Simulation summary

| formula | symmetry | theory | magnetic moment [μB per atom] |
|---|---|---|---|
| Ru4Fe2NiAl7 intermetallic | C2/m, No. 12 | GGA-PBEsol | 0.19 |